Computed values

crystal; case; theory; remark; stable defect charge at EF − EV = 0, with EV that of a-In2O3 [e]; stable charge state at the CBM of amorphous In2O3 [e]
an O vacancy near the interface of amorphous HfO2 on amorphous In2O3; 3.7 Å into the amorphous In2O3 from interface 1, at a site bonded to 3 In; TASK; "one site in one model; shallow levels aren't counted; a lower structure may be missing"; 2; 0.00